Relaxed structures from a DFT study of Cu on Al's site at the Al core of the 90° Shockley partial in AlAs (F-43m)

They can include metastable forms and reference structures, such as a clean host or a free molecule. Learned potentials proposed many of the starting structures, and made any amorphous part.

The defect in the dipole's cell (Al287As288Cu, charge -2), relaxed in r2SCAN:
576
Lattice="19.6482 -19.728 0.0167 22.0094 19.728 -0.0284 0 0 16.0645" pbc="T T T"
As 20.453 -16.86 0.031
Al 22.749 -16.032 0.031
As 15.686 -13.569 0.027
As 22.639 -13.572 0.017
Al 18.008 -12.744 0.024
As 10.994 -10.281 0.031
As 17.981 -10.278 0.015
Al 20.302 -9.455 0.009
Al 13.328 -9.44 0.009
As 20.338 -6.992 0.002
Al 29.491 -6.267 0.01
Al 8.639 -6.111 0.023
Al 15.717 -6.149 0.002
As 29.518 -3.848 -0.001
As 36.234 -3.724 0.047
As 8.575 -3.639 0.028
Al 3.835 -2.868 0.026
As 38.197 -0.419 0.012
Al 1.134 0.412 0.035
As 35.472 2.828 0.028
As 7.671 2.891 0.005
Al 37.789 3.688 0.013
As 30.665 6.082 0.028
As 16.719 6.165 -0.01
As 23.635 6.164 -0.009
Al 19.02 6.987 -0.012
Al 25.973 6.974 -0.002
Al 32.997 6.951 0.017
As 19.056 9.446 -0.001
As 26.01 9.446 0
Al 14.458 10.252 0.014
Al 21.361 10.277 -0.006
Al 28.34 10.276 0.013
As 21.326 12.739 -0.004
As 28.324 12.751 0.002
Al 16.697 13.554 0.013
Al 23.636 13.563 -0.005
As 23.531 16.023 -0.008
Al 18.856 16.856 0.004
Al 31.772 -2.952 0.109
As 31.463 -0.586 0.1
As 3.481 -0.42 0.093
Al 35.816 0.349 0.11
Al 8.125 0.445 0.099
Al 30.666 3.579 0.066
As 14.419 12.695 0.05
Cu 14.061 0.636 0.158
Al 11.841 0.686 1.553
As 12.249 -3.623 1.887
Al 24.358 0.411 1.919
As 16.99 -16.852 2.038
Al 19.297 -16.026 2.037
As 19.183 -13.565 2.028
As 26.078 -13.522 1.997
Al 14.482 -12.774 2.035
Al 21.491 -12.744 2.023
As 14.481 -10.288 2.024
As 21.453 -10.284 2.015
As 28.346 -10.272 1.993
Al 16.815 -9.455 2.023
Al 23.757 -9.454 2.011
Al 30.662 -9.505 2.002
Al 9.828 -9.421 2.04
As 30.648 -7.079 2
As 16.856 -6.985 2.022
As 23.78 -6.999 2.005
As 9.839 -6.926 2.033
Al 19.193 -6.163 2.011
Al 26.088 -6.188 1.998
Al 12.189 -6.099 1.968
As 5.06 -3.669 2.04
As 19.322 -3.702 2.01
As 26.176 -3.734 1.992
Al 14.661 -2.85 1.986
Al 21.662 -2.865 1.992
Al 28.482 -2.926 1.993
As 28.819 -0.483 2.008
As 14.981 -0.426 2.015
As 21.991 -0.414 1.976
Al 17.341 0.41 1.953
Al 39.347 0.416 2
As 4.253 2.866 2.017
As 17.702 2.861 1.973
As 24.69 2.864 1.979
As 11.002 2.965 1.953
Al 27.075 3.646 1.98
Al 34.221 3.556 2.046
Al 20.023 3.691 1.981
Al 6.511 3.761 1.984
Al 13.261 3.847 1.977
As 27.145 6.126 1.997
As 34.16 6.068 2.019
As 20.16 6.155 1.994
As 13.298 6.272 2.01
Al 29.497 6.93 2.036
Al 8.726 7.019 1.961
Al 15.609 7.008 2
Al 22.476 6.99 1.995
As 29.517 9.425 2.02
As 15.615 9.451 2.014
As 22.521 9.455 2.002
Al 17.908 10.275 2.004
Al 24.842 10.283 2.004
As 17.865 12.727 2.008
As 24.821 12.751 2.005
Al 20.157 13.559 2.003
Al 27.145 13.591 2.011
As 20.045 16.013 1.997
Al 22.333 16.847 1.996
As 22.028 19.302 2.001
Al 32.918 -6.204 2.073
As 32.871 -3.763 2.139
Al 7.389 -2.79 2.068
Al 35.112 -2.807 2.057
As 34.592 -0.433 2.059
Al 4.698 0.423 2.066
As 31.806 2.734 2.113
As 7.1 -0.334 2.185
Al 31.232 0.303 2.29
As 11.814 -0.411 3.781
Al 11.197 -2.794 3.947
Al 27.664 0.396 3.914
Al 35.92 0.378 3.886
As 20.46 -16.858 4.044
Al 22.758 -16.03 4.043
As 15.697 -13.565 4.038
As 22.642 -13.573 4.031
Al 18.017 -12.743 4.035
Al 24.937 -12.742 4.022
As 10.993 -10.29 4.043
As 17.987 -10.281 4.027
As 24.891 -10.291 4.016
Al 20.306 -9.458 4.022
Al 27.194 -9.489 4.003
Al 13.319 -9.421 4.026
As 27.188 -7.053 4.004
As 20.341 -6.998 4.015
As 13.34 -6.931 4.008
Al 29.504 -6.327 4.005
Al 22.656 -6.164 4.01
Al 15.698 -6.135 4.029
Al 8.687 -6.026 4.046
As 29.497 -3.916 3.981
As 15.788 -3.668 4.031
As 22.774 -3.707 4.003
As 36.282 -3.737 4.021
Al 3.811 -2.875 4.037
Al 18.163 -2.858 4.007
Al 25.094 -2.883 3.994
As 3.488 -0.42 4.028
As 18.454 -0.403 4.001
As 25.357 -0.428 3.98
As 38.276 -0.418 4.02
Al 1.157 0.416 4.019
Al 20.832 0.419 3.979
As 28.212 2.823 4.021
As 35.5 2.84 4.037
As 14.322 2.874 3.973
As 21.175 2.871 3.985
As 7.578 3.018 4.019
Al 16.618 3.693 3.998
Al 23.52 3.697 3.98
Al 37.809 3.698 4.015
Al 9.878 3.792 3.989
As 9.867 6.236 3.966
As 16.721 6.154 4.007
As 23.64 6.166 3.997
Al 32.996 6.94 4.023
Al 12.16 7.041 4.013
Al 19.023 6.98 4.004
Al 25.977 6.984 3.997
As 19.054 9.438 4.007
As 12.154 9.472 4.012
As 26.023 9.461 4.008
Al 14.464 10.251 4.021
Al 21.357 10.272 4.01
Al 28.357 10.303 4.018
As 14.438 12.69 4.037
As 21.321 12.731 4.01
As 28.364 12.794 4.015
Al 16.718 13.544 4.017
Al 23.628 13.557 4.011
As 23.516 16.015 4.006
Al 18.896 16.854 4.009
As 8.717 -3.507 4.057
Al 14.095 0.401 4.111
Al 30.646 3.57 4.103
As 30.656 6.072 4.065
Al 31.72 -3.031 4.186
Al 8.053 0.619 4.306
As 31.246 -0.621 4.709
Al 10.356 0.622 5.432
As 28.924 -0.61 5.751
As 34.915 -0.456 5.944
As 19.182 -13.567 6.046
As 26.071 -13.523 6.047
Al 14.521 -12.736 6.043
Al 21.492 -12.746 6.041
As 14.497 -10.263 6.031
As 21.453 -10.285 6.032
As 28.345 -10.27 6.014
Al 23.758 -9.455 6.021
Al 30.653 -9.484 6.036
Al 9.831 -9.419 6.047
Al 16.83 -9.45 6.033
As 30.65 -7.051 6.036
As 16.869 -6.987 6.023
As 23.78 -7.001 6.018
As 9.843 -6.924 6.049
Al 19.2 -6.161 6.019
Al 26.092 -6.203 6.012
Al 12.192 -6.078 6.033
As 26.17 -3.753 6.005
As 5.017 -3.71 6.04
As 19.325 -3.701 6.005
As 12.251 -3.588 6.039
Al 28.488 -3.022 5.974
Al 21.661 -2.864 6.006
Al 35.155 -2.92 6.028
Al 7.328 -2.819 6.049
As 21.967 -0.411 5.987
Al 24.295 0.439 5.981
Al 39.395 0.426 6.012
As 4.229 2.87 6.045
As 10.996 2.946 5.965
As 17.741 2.866 6.01
As 24.662 2.886 6
Al 13.28 3.745 5.99
Al 20.056 3.695 6.003
Al 27.029 3.697 5.992
Al 34.308 3.678 6.048
As 34.205 6.15 6.035
As 13.296 6.194 6
As 20.17 6.16 6.012
As 27.129 6.163 6.017
Al 8.722 7.015 5.984
Al 15.598 6.992 6.015
Al 22.486 6.986 6.008
Al 29.481 6.963 6.042
As 15.609 9.44 6.026
As 22.519 9.45 6.017
As 29.513 9.448 6.031
Al 17.91 10.257 6.016
Al 24.839 10.269 6.017
As 17.876 12.707 6.014
As 24.805 12.732 6.018
Al 20.165 13.554 6.021
Al 27.125 13.562 6.018
As 20.059 16.012 6.017
Al 22.348 16.851 6.022
As 22.087 19.314 6.027
As 16.987 -16.851 6.058
Al 19.298 -16.028 6.055
Al 32.954 -6.274 6.076
As 32.928 -3.841 6.131
Al 14.665 -2.807 6.065
As 6.764 -0.418 6.132
Al 4.493 0.408 6.09
Al 17.37 0.417 6.061
As 31.969 2.813 6.138
Al 6.497 3.756 6.051
As 15.001 -0.362 6.223
Al 32.665 0.428 6.403
As 10.231 -0.413 7.709
As 25.524 -0.41 7.919
Al 27.921 0.416 7.852
Al 35.988 0.385 7.943
Al 24.93 -12.699 8.041
As 17.986 -10.278 8.046
As 24.903 -10.249 8.033
Al 20.307 -9.452 8.039
Al 13.328 -9.44 8.041
Al 27.213 -9.445 8.019
As 13.371 -6.965 8.018
As 20.342 -6.989 8.031
As 27.233 -6.994 8.023
Al 15.72 -6.159 8.035
Al 22.661 -6.156 8.025
Al 29.546 -6.204 8.035
As 36.291 -3.786 8.028
As 15.852 -3.703 8.027
As 22.788 -3.692 8.013
As 29.614 -3.743 8.023
Al 18.209 -2.872 8.024
Al 25.114 -2.859 8
Al 10.845 -2.796 7.954
As 18.579 -0.429 8.008
As 38.308 -0.431 8.027
Al 20.89 0.426 8.004
As 7.637 2.873 8.028
As 21.192 2.88 8.017
As 28.24 2.858 7.977
As 14.413 3.022 8.017
Al 23.524 3.712 8.014
Al 37.816 3.699 8.044
Al 9.886 3.776 7.97
Al 16.695 3.767 8.024
As 9.859 6.218 7.986
As 16.756 6.211 8.025
As 23.635 6.172 8.024
Al 12.165 6.994 8.008
Al 19.053 7.012 8.024
Al 25.969 6.981 8.03
Al 32.995 6.958 8.039
As 12.16 9.431 8.011
As 26.002 9.447 8.033
As 19.067 9.465 8.031
Al 14.463 10.229 8.041
Al 21.371 10.283 8.029
Al 28.332 10.269 8.041
As 21.329 12.741 8.033
As 28.304 12.736 8.034
Al 16.728 13.498 8.025
Al 23.638 13.561 8.032
As 23.528 16.019 8.033
Al 18.901 16.832 8.029
As 20.453 -16.858 8.069
Al 22.746 -16.026 8.066
As 15.691 -13.564 8.059
As 22.644 -13.563 8.052
Al 18.017 -12.743 8.056
As 10.992 -10.276 8.061
Al 8.616 -6.135 8.06
As 8.526 -3.677 8.065
Al 3.829 -2.873 8.065
As 3.482 -0.423 8.147
Al 1.152 0.415 8.097
Al 7.943 0.396 8.101
As 35.494 2.827 8.06
Al 30.648 3.621 8.084
As 30.654 6.109 8.052
As 14.438 12.67 8.074
Al 31.94 -3.018 8.2
Al 13.982 0.625 8.297
As 32.505 -0.613 8.694
Al 11.664 0.613 9.408
As 34.768 -0.61 9.829
As 12.27 -3.584 9.9
As 28.81 -0.468 9.907
As 26.073 -13.53 10.032
As 21.457 -10.279 10.047
As 28.338 -10.268 10.023
Al 30.653 -9.511 10.027
Al 23.763 -9.445 10.043
As 30.643 -7.083 10.03
As 23.789 -6.988 10.033
Al 19.196 -6.164 10.041
Al 26.1 -6.176 10.026
Al 12.199 -6.069 9.994
As 19.333 -3.702 10.038
As 26.192 -3.716 10.012
Al 21.671 -2.859 10.022
Al 28.505 -2.927 10.019
Al 14.714 -2.819 10.018
As 22.023 -0.409 10.002
Al 17.552 0.41 10.047
Al 24.376 0.425 9.955
As 10.976 2.938 9.962
As 17.77 2.875 10.031
As 24.692 2.877 10.013
Al 6.498 3.748 10.012
Al 20.071 3.71 10.034
Al 27.068 3.667 10.02
Al 13.243 3.801 10.005
As 27.144 6.142 10.032
As 34.154 6.074 10.043
As 13.301 6.237 10.029
As 20.178 6.172 10.036
Al 8.715 7.023 9.988
Al 15.609 6.998 10.036
Al 22.491 6.998 10.037
As 15.615 9.44 10.049
As 22.524 9.462 10.041
Al 17.91 10.266 10.044
Al 24.844 10.283 10.044
As 24.817 12.749 10.045
Al 20.161 13.552 10.044
Al 27.14 13.584 10.048
As 20.048 16.009 10.045
Al 22.338 16.847 10.041
As 16.998 -16.848 10.076
Al 19.309 -16.022 10.079
As 19.186 -13.563 10.064
Al 14.483 -12.774 10.065
Al 21.495 -12.74 10.059
As 14.481 -10.289 10.055
Al 16.818 -9.459 10.054
Al 9.834 -9.41 10.073
As 16.861 -6.991 10.052
As 9.849 -6.915 10.063
Al 32.94 -6.31 10.124
As 5.046 -3.679 10.079
Al 35.156 -3.04 10.053
Al 7.372 -2.801 10.111
As 15.282 -0.424 10.085
Al 4.678 0.418 10.13
Al 39.352 0.426 10.055
As 31.763 2.784 10.137
As 4.239 2.862 10.054
Al 34.203 3.571 10.056
Al 29.492 6.954 10.067
As 29.519 9.442 10.05
As 17.868 12.719 10.052
As 22.032 19.304 10.064
As 32.901 -3.885 10.234
As 7.058 -0.351 10.253
Al 31.065 0.402 10.374
As 11.839 -0.398 11.705
Al 27.721 0.387 11.916
As 24.889 -10.293 12.049
Al 27.191 -9.489 12.038
As 27.183 -7.051 12.036
As 20.341 -6.997 12.047
As 13.346 -6.921 12.031
Al 29.5 -6.326 12.037
Al 22.656 -6.16 12.04
As 29.493 -3.912 12.01
As 22.78 -3.701 12.031
Al 18.189 -2.854 12.042
Al 25.101 -2.875 12.021
Al 11.221 -2.763 11.972
As 25.396 -0.42 12.002
As 38.133 -0.423 11.994
Al 20.924 0.419 12.046
Al 35.743 0.402 12.001
As 28.219 2.825 12.045
As 14.325 2.865 11.991
As 21.202 2.876 12.041
As 7.575 2.995 12.042
Al 16.619 3.691 12.032
Al 23.539 3.701 12.034
Al 37.8 3.687 12.044
Al 9.858 3.804 11.973
As 9.86 6.244 11.986
As 16.723 6.154 12.042
As 23.651 6.169 12.039
Al 12.157 7.036 12.023
Al 19.023 6.984 12.043
Al 25.987 6.985 12.045
As 12.15 9.466 12.032
As 26.029 9.462 12.047
Al 21.357 10.275 12.049
As 28.371 12.798 12.048
Al 18.874 16.851 12.044
As 20.465 -16.858 12.088
Al 22.765 -16.032 12.086
As 15.684 -13.575 12.07
As 22.642 -13.574 12.068
Al 18.009 -12.749 12.069
Al 24.938 -12.744 12.056
As 10.996 -10.282 12.074
As 17.984 -10.285 12.06
Al 20.304 -9.458 12.054
Al 13.321 -9.411 12.055
Al 15.705 -6.131 12.056
Al 8.696 -6.019 12.076
As 36.269 -3.755 12.102
As 15.813 -3.67 12.059
As 8.734 -3.503 12.081
Al 3.813 -2.875 12.081
As 3.5 -0.418 12.112
As 18.591 -0.415 12.086
Al 1.156 0.415 12.089
Al 14.142 0.38 12.082
As 35.46 2.853 12.052
Al 30.632 3.623 12.146
As 30.65 6.109 12.095
Al 32.996 6.951 12.058
As 19.052 9.445 12.052
Al 14.466 10.222 12.064
Al 28.361 10.307 12.056
As 14.444 12.651 12.103
As 21.319 12.736 12.055
Al 16.715 13.52 12.068
Al 23.628 13.559 12.051
As 23.514 16.019 12.052
Al 31.717 -3.028 12.218
Al 8.108 0.604 12.338
As 31.215 -0.615 12.612
Al 10.452 0.63 13.411
As 28.901 -0.628 13.788
As 28.341 -10.278 14.046
As 23.768 -7.007 14.049
Al 26.078 -6.209 14.045
As 26.148 -3.758 14.034
As 19.332 -3.702 14.047
Al 28.469 -3.043 14.022
Al 21.671 -2.865 14.046
Al 24.355 0.422 14.047
Al 39.27 0.41 14.043
As 17.714 2.853 14.049
As 24.681 2.875 14.045
As 10.978 2.976 13.95
Al 20.031 3.689 14.043
Al 13.261 3.763 13.99
As 13.289 6.211 14.013
As 20.164 6.154 14.047
Al 8.728 7.009 14.015
Al 15.592 6.99 14.048
Al 22.482 6.983 14.046
As 22.001 19.315 14.05
As 16.966 -16.857 14.086
Al 19.285 -16.036 14.088
As 19.172 -13.574 14.08
As 26.078 -13.53 14.078
Al 21.484 -12.752 14.074
Al 14.518 -12.732 14.08
As 14.497 -10.259 14.06
As 21.445 -10.291 14.065
Al 23.75 -9.46 14.053
Al 30.65 -9.494 14.061
Al 9.836 -9.414 14.084
Al 16.829 -9.445 14.067
As 30.63 -7.066 14.067
As 16.869 -6.983 14.056
As 9.854 -6.917 14.079
Al 32.928 -6.271 14.114
Al 19.201 -6.16 14.055
Al 12.203 -6.066 14.059
As 5.039 -3.699 14.074
As 12.283 -3.581 14.054
Al 35.091 -2.914 14.097
Al 7.358 -2.816 14.078
Al 14.697 -2.762 14.08
As 34.824 -0.456 14.055
As 22.019 -0.417 14.058
Al 17.352 0.395 14.061
As 31.955 2.841 14.133
As 4.252 2.868 14.084
Al 27.052 3.67 14.05
Al 34.281 3.686 14.094
Al 6.52 3.752 14.079
As 27.141 6.145 14.057
As 34.205 6.157 14.066
Al 29.487 6.963 14.095
As 15.609 9.436 14.073
As 22.521 9.448 14.052
As 29.518 9.451 14.07
Al 17.903 10.268 14.061
Al 24.842 10.271 14.053
As 17.863 12.722 14.078
As 24.815 12.736 14.053
Al 20.152 13.566 14.059
Al 27.137 13.57 14.052
As 20.035 16.027 14.06
Al 22.327 16.858 14.057
As 32.874 -3.846 14.177
As 6.878 -0.402 14.224
As 14.996 -0.338 14.224
Al 4.572 0.412 14.15
Al 32.55 0.431 14.345
As 10.539 -0.332 15.779
Al 28.029 0.346 15.944
As 13.369 -6.965 16.049
Al 25.112 -2.857 16.045
Al 10.917 -2.781 15.984
As 25.566 -0.422 15.99
Al 20.856 0.415 16.044
As 28.266 2.814 16.026
As 21.178 2.868 16.047
As 14.251 2.964 16.034
Al 16.564 3.705 16.037
Al 23.519 3.7 16.048
Al 9.92 3.782 15.988
As 9.874 6.221 16.021
Al 12.176 7.006 16.034
As 12.16 9.441 16.043
Al 24.925 -12.712 16.069
As 24.887 -10.269 16.064
Al 27.195 -9.478 16.053
As 27.188 -7.041 16.056
Al 22.657 -6.161 16.061
As 15.839 -3.694 16.061
As 22.787 -3.7 16.054
Al 18.195 -2.871 16.059
As 18.523 -0.425 16.05
